Simulation summary

- PtGeTe [Pca21], neutral Te vacancy, 24-atom cell, from the pure elements: PET-OMAD-S (machine-learned potential) formation energy 2.4 eV
- RuPt2Al4 [R-3m], (0001) surface, 13.7 Å film: DFT-PBEsol work function 4.7 eV
- Al3B2P5 [R3m, No. 160], cadmium-on-aluminum substitution (site 2 of 3), 1 in every 9 substituted: DFT-PBEsol substitution energy 1.9 eV
- ordered Mg0.25Cd0.25Zn0.5Te0.375Se0.625 [Pm, No. 6]: DFT (r2SCAN) electron effective mass 0.13 electron masses
- W2Zr2C3 [R-3m, No. 166], hafnium-on-tungsten substitution, 1 in every 8 substituted: DFT (r2SCAN) density of states within about 0.4 eV of the Fermi level 0.311 states/eV per atom
- AlCu2Co3Ni6 [Immm, No. 71]: MACE-MPA-0 (machine-learned potential) transverse speed of sound in a polycrystal 3.226 km/s, elastic Debye temperature 478.2 K
- Al2Cr [I41/amd, No. 141], (001) facet, thickness t = 11.5 Å: DFT (r2SCAN) surface energy 1.5 J/m²
- ordered Sr0.75Ca0.25O [Cmmm, No. 65], sulfur-on-oxygen substitution (next to 2 Ca and 4 Sr), 1 in every 16 substituted: hybrid DFT (HSE06) substitution energy 2.2 eV
- YNiP [P63/mmc], neutral Ni-on-Y antisite (site 1 of 2), 36-atom cell: DFT-PBEsol (remark: doubtful: the average over energy may be far from the value at the Fermi level itself, and can even change the other way) density of states within about 0.4 eV of the Fermi level 0.510 states/eV per atom
- Cd3ZnSe3Te [Cm], (010) surface, 4.3 Å film: DFT (r2SCAN) electron affinity 3.4 eV
- SnV3O8 [P2, No. 3], bismuth-on-vanadium substitution (site 2 of 3), 1 in every 6 substituted: MS0 (remark: doubtful: it includes the strain energy of another functional's geometry) substitution energy 5.1 eV
- IrFe2 [Cmcm, No. 63], (001) facet, thickness t = 4.0 Å: SevenNet-0 (machine-learned potential) (remark: not the ground state) surface energy 1.7 J/m²
- CuLa3 [Pnma, No. 62], (100) facet, thickness t = 7.0 Å: WC density of states within about 0.2 eV of the Fermi level 1.366 states/eV per atom
- SnNi, (11-20) slab, about 14 Å thick, with germanium in place of the outermost tin: DFT (r2SCAN) computed band gap 0.0 eV
- In2La4O [I4/mmm, No. 139], (100) facet, thickness t = 9.8 Å: DFT-PBEsol computed band gap 0.0 eV
- Ti2Au2AlGa3 [Fmmm]: DFT (r2SCAN) formation energy -0.5 eV per atom